Computed values

formula & functional & remark & energy of reaction with all species adsorbed separately [eV] \\
\hline
elementary step CH3OH* → CH2OH* + H* on the Al/Cu-terminated θ-CuAl2(101) surface & optB88-vdW//rev-vdW-DF2 & not checked against measurements & 0.29 \\
SiClI2* → SiClI* + I* on Si/Ti-terminated Ti5Si3(0001) & optB88-vdW//rev-vdW-DF2 & not checked against measurements; the program warned about an electronic state & -1.47 \\